First-principles data

At the HISS level, a substitutional B atom paired with a substitutional Se atom in diamond cubic Si (spin-polarized, total moment 0 μB at charge state +1 and 1 μB at charge state 0) shows a configuration coordinate displacement ΔQ for the +1/0 transition of 0.66 amu^½ Å and a maximum displacement of any atom between the q = +1 and q = 0 geometries of 0.09 Å.